Task: estimate the HSE06 result for the complex formed by a zirconium atom occupying an aluminum lattice site and a boron atom occupying an aluminum lattice site in w-AlN (charge 0, spin 1/2, about C1 symmetry, nucleus: Al with 4 N at 1.85 to 1.90 Å, 3.25 Å from the atom with the most spin) (remark: the isotropic part lacks core polarization).
Answer: isotropic component of the aluminum-27 hyperfine interaction 31.5 MHz and ²⁷Al anisotropic hyperfine constant b (A∥ = a + 2b) 1.82 MHz